Computed values

Calculations on Cu2As (Fm-3m, no. 225) (using the Rh2As cell parameters) with DFT-r2SCAN yield a ρ(300 K) of 12.3 micro-ohm cm.
With RPA@r²SCAN, we obtain for CsN3 (P4/mmm) a formation energy from the elements of -0.02 eV atom⁻¹. Experiment gives CsN3 (I4/mcm) a formation enthalpy of -2.4 kcal/mol, or -0.026 eV/atom (298 K).